First-principles data

Calculations on BC5Cs5 (space group C222_1) (non-spin-polarized) with r2SCAN+rVV10 yield a mass per unit volume of 2.46 g/cc, a cohesive energy of the solid of 4.49 eV/atom and a DOS at E_F of 0.488 per eV per atom.
With r²SCAN, we obtain for Ir4Ni8O32PdPt3 (space group Pmm2) a mass per unit volume of 8.32 g/cc, an energy above the lowest-energy combination of other phases of 36 meV atom⁻¹, a cohesive energy of the solid of 4.53 eV/atom and a DOS at E_F of 0.32 per eV per atom.
With PBEsol, we obtain for La2Tm3Ru2 (space group P-1) a mass per unit volume of 9.19 g/cc and a DOS at E_F of 0.88 per eV per atom.
With r2SCAN+rVV10, we obtain for CaCu2GeNa2Se6Si (space group P1) a mass per unit volume of 4.25 g/cc and a cohesive energy of the solid of 3.78 eV/atom.
With r2SCAN+rVV10, we obtain for In2SnSe (indium tin selenide) (space group I-42d) a mass per unit volume of 5.45 g/cc, an energy above the lowest-energy combination of other phases of 54 meV atom⁻¹ and a cohesive energy of the solid of 3.15 eV/atom.
Calculations on BrLuN3Sb12Zr19 (space group P312) with r²SCAN yield a mass per unit volume of 7.78 g/cc, a cohesive energy of the solid of 5.41 eV/atom and a DOS at E_F of 0.43 per eV per atom.
Calculations on Co7AuAs16O48 (space group C2/m) with HSE06 yield a mass per unit volume of 5.90 g/cc and an energy above the lowest-energy combination of other phases of 18 meV atom⁻¹.
Calculations on CuO4Sr2 (space group P-1) with r2SCAN+U+rVV10 yield a mass per unit volume of 5.06 g/cc and an energy above the lowest-energy combination of other phases of 49 meV atom⁻¹.
With r²SCAN, we obtain for intermetallic NiPt (space group P3m1) a mass per unit volume of 15.76 g/cc, an energy above the lowest-energy combination of other phases of 70 meV atom⁻¹, a cohesive energy of the solid of 5.23 eV/atom and a DOS at E_F of 0.68 per eV per atom.
With r²SCAN, we obtain for Zr9N11 (zirconium nitride) (space group P2/m) a mass per unit volume of 5.75 g/cc, an energy above the lowest-energy combination of other phases of 96 meV atom⁻¹, a cohesive energy of the solid of 6.95 eV/atom and a DOS at E_F of 0.24 per eV per atom.
Calculations on TiWO4 (titanium tungsten oxide) (space group P2_1/c) with r²SCAN yield a mass per unit volume of 7.66 g/cc, an energy above the lowest-energy combination of other phases of 28 meV atom⁻¹ and a cohesive energy of the solid of 6.69 eV/atom.
With r²SCAN, we obtain for SeSiTh (space group P4/nmm) a mass per unit volume of 7.86 g/cc, an energy above the lowest-energy combination of other phases of 17 meV atom⁻¹, a cohesive energy of the solid of 5.71 eV/atom and a DOS at E_F of 0.16 per eV per atom. In experiments on SeSiTh (tetragonal, P4/nmm), the density is 7.96 g/cm³ (directly measured density).
Calculations on Cs2SrI4 (cesium strontium iodide) (space group Pbca) with r²SCAN yield a mass per unit volume of 3.61 g/cc and a cohesive energy of the solid of 3.03 eV/atom.
Calculations on HfSnN2 (space group R-3m) with r²SCAN yield a mass per unit volume of 9.64 g/cc, an energy above the lowest-energy combination of other phases of 411 meV atom⁻¹ and a cohesive energy of the solid of 5.48 eV/atom.
With r²SCAN, we obtain for intermetallic BaAgIn4 (space group Cmcm) a mass per unit volume of 7.16 g/cc, an energy above the lowest-energy combination of other phases of 56 meV atom⁻¹, a cohesive energy of the solid of 2.79 eV/atom and a DOS at E_F of 0.32 per eV per atom.
With r²SCAN, we obtain for ordered NiGa0.5Al0.5 (space group Fm-3m) a mass per unit volume of 7.53 g/cc, an energy above the lowest-energy combination of other phases of 18 meV atom⁻¹, a cohesive energy of the solid of 4.46 eV/atom and a DOS at E_F of 0.41 per eV per atom.
With r²SCAN, we obtain for lutetium stannate (space group Fd-3m) a mass per unit volume of 8.50 g/cc, an energy above the lowest-energy combination of other phases of -18 meV atom⁻¹ and a cohesive energy of the solid of 5.98 eV/atom.
Calculations on AlB3NSnTi4 (space group P-6m2) with r²SCAN yield a mass per unit volume of 5.19 g/cc, a cohesive energy of the solid of 5.90 eV/atom and a DOS at E_F of 0.334 per eV per atom.
With r²SCAN, we obtain for YZn2 (space group Imma) a mass per unit volume of 6.17 g/cc, an energy above the lowest-energy combination of other phases of -50 meV atom⁻¹, a cohesive energy of the solid of 2.81 eV/atom and a DOS at E_F of 0.52 per eV per atom.
With r2SCANh, we obtain for Be7Cu16Si7SnSrTe32 (space group P-42m) a mass per unit volume of 5.56 g/cc and an energy above the lowest-energy combination of other phases of 42 meV atom⁻¹.
With r²SCAN, we obtain for Mg6ScHf5N12 (magnesium scandium hafnium nitride) (space group P2/m) a mass per unit volume of 7.77 g/cc, an energy above the lowest-energy combination of other phases of 44 meV atom⁻¹, a cohesive energy of the solid of 5.94 eV/atom and a DOS at E_F of 0.20 per eV per atom.
Calculations on lithium nickel vanadate (space group P2/c) with r2SCAN+U yield a mass per unit volume of 4.36 g/cc and an energy above the lowest-energy combination of other phases of -8 meV atom⁻¹. As measured, LiNiVO4 (spinel, Fd-3m) has a density of 4.328 g/cm³ (X-ray density).
With r2SCAN+rVV10, we obtain for β-MnS (space group F-43m) a mass per unit volume of 3.45 g/cc, an energy above the lowest-energy combination of other phases of -66 meV atom⁻¹ and a cohesive energy of the solid of 4.37 eV/atom. Experiment gives it a density of 3.265 g/cm³ (cubic, F-43m, theoretical (X-ray) density). Experiment gives MnS (Fm-3m) a cohesive energy of 773.7 kJ/mol (enthalpy of atomisation at 298 K).
Calculations on Tl3Lu2AlCl18 (thallium lutetium aluminum chloride) (space group P2_12_12) with r²SCAN yield a mass per unit volume of 3.66 g/cc, an energy above the lowest-energy combination of other phases of 21 meV atom⁻¹ and a cohesive energy of the solid of 3.31 eV/atom.
With r2SCAN+rVV10, we obtain for mercury indium selenide (space group Fd-3m) a mass per unit volume of 6.67 g/cc, an energy above the lowest-energy combination of other phases of 6 meV atom⁻¹ and a cohesive energy of the solid of 2.98 eV/atom. Experimentally, HgIn2Se4 (defect chalcopyrite, I-4) has a density of 6.3 g/cm³.
With LDA, we obtain for LaGaN (lanthanum gallium nitride) (space group P4/nmm) a mass per unit volume of 7.15 g/cc, an energy above the lowest-energy combination of other phases of 90 meV atom⁻¹ and a DOS at E_F of 0.31 per eV per atom.
Calculations on CaB3N (space group P4/mbm) with r²SCAN yield a mass per unit volume of 2.79 g/cc, an energy above the lowest-energy combination of other phases of 221 meV atom⁻¹ and a cohesive energy of the solid of 5.72 eV/atom.
Calculations on Sr2Ru3O10 (space group P1) with r²SCAN yield a mass per unit volume of 4.67 g/cc and a cohesive energy of the solid of 5.07 eV/atom.
Calculations on NaTaO3 (space group R-3c) with r²SCAN yield a mass per unit volume of 7.08 g/cc and a cohesive energy of the solid of 6.41 eV/atom. Experiment gives NaTaO3 (Pnma) a density of 7.127 g/cm³ (single crystal).
With r2SCAN+U, we obtain for rhombohedral perovskite lanthanum cobaltite a mass per unit volume of 7.31 g/cc and an energy above the lowest-energy combination of other phases of -27 meV atom⁻¹. As measured, it has a density of 7280 kg/m³ (298 K, theoretical density from lattice constants).
With r2SCAN+D4, we obtain for zirconium ditelluride (space group P-3c1) a mass per unit volume of 5.74 g/cc, an energy above the lowest-energy combination of other phases of 20 meV atom⁻¹ and a DOS at E_F of 0.18 per eV per atom. As measured, ZrTe2 (P-3m1) has a density of 6.38 g/cm³.
With r²SCAN, we obtain for intermetallic Mn2Pt2Cu3 (space group C2/m) a mass per unit volume of 12.10 g/cc, a cohesive energy of the solid of 4.52 eV/atom and a DOS at E_F of 0.277 per eV per atom.